Simulation summary

| compound | symmetry | theory | remark | alloy formation enthalpy from the R-3m parent compounds GaBiS2 and GaSbS2 [meV/atom] |
|---|---|---|---|---|
| BiGa2SbS4 | P2/m, monoclinic | LDA | doubtful: it includes the strain energy of another functional's geometry | 0.559 |